TiAu2Al [P4/mmm], (110) surface, 8.6 Å film; PBEsol (remark: doubtful); density of electronic states g(E) within roughly 0.2 eV on either side of the Fermi level 0.653 states/eV per atom; spin polarization near EF 21.59 %
Hf4InSn [P4/mcc], (101) surface, 6.5 Å film; HSE06; density of electronic states g(E) within roughly 0.2 eV on either side of the Fermi level 0.651 states/eV per atom
Co2PtSi2 [P4/mbm], (100) surface, 9.9 Å film; r2SCAN; density of electronic states g(E) within roughly 0.2 eV on either side of the Fermi level 0.491 states/eV per atom; spin polarization near EF -0.95 %; maximum local spin moment 1.565 μB
(010)-oriented Ni2CaP4 surface [Fddd], 4.6 Å thick layer; r²SCAN+rVV10 (remark: doubtful); density of electronic states g(E) within roughly 0.2 eV on either side of the Fermi level 0.428 states/eV per atom
Ag2H2F5 [Immm], (010) surface, 9.6 Å film; optPBE-vdW; density of electronic states g(E) within roughly 0.2 eV on either side of the Fermi level 0.586 states/eV per atom
Cu2Sn3, (0001) film, about 13 Å thick, with In for the outermost Sn; r2SCAN (remark: doubtful); density of electronic states g(E) within roughly 0.2 eV on either side of the Fermi level 0.391 states/eV per atom
VCu2S4 [P-42m], 2D form, 2 monolayers; rVV10; density of electronic states g(E) within roughly 0.2 eV on either side of the Fermi level 0.846 states/eV per atom
(110)-oriented AlFeRuTi surface [F-43m], 8.4 Å thick layer; LDA; density of electronic states g(E) within roughly 0.2 eV on either side of the Fermi level 0.926 states/eV per atom; spin polarization near EF -36.40 %; maximum local spin moment 1.796 μB